Crystal & Space group & Case & Functional & Result \\
\hline
RbPO3 & Immm & - & an optimally tuned hybrid (PBE-based, with a spin-orbit correction) & computed lowest direct band gap minus fundamental band gap from the optimally tuned hybrid 0.00 eV \\
ilmenite-type MnNiO$_{3}$ & R$\bar{3}$ & - & r2SCAN+U & formation energy per atom -1.66 eV atom⁻¹ \\
Ba$_{2}$OTe & P4/nmm & - & diffusion Monte Carlo on cohesion (with LDA's fixed nodes, against r2SCAN+rVV10) & DMC correction to the cohesive energy -0.28 eV atom⁻¹ \\
Mn$_{7}$Ni$_{2}$Mg$_{7}$O$_{16}$ (1 1 0) surface & P$\bar{4}$2m & - & r2SCAN+U & specific surface energy 0.92 J m⁻² \\
Cu$_{2}$RhTi$_{2}$Ge$_{2}$Si$_{2}$ & P4/nmm & nonmagnetic calculation & r2SCAN & cell volume per atom 14.7 A^3/atom \\
vanadium dioxide(B) & C2/m & - & r2SCAN+U & largest site-resolved magnetic moment 0.82 μ_B; energy by which FM order is favored over the best competing order 5.9 meV per magnetic atom \\
aluminum orthoborate & I$\bar{4}$m2 & - & r2SCAN & shear modulus μ 225 GPa; elastic modulus 537 GPa \\
potassium trifluoroargentate(II) & Pnma & - & r2SCAN & formation energy per atom -2.05 eV atom⁻¹ \\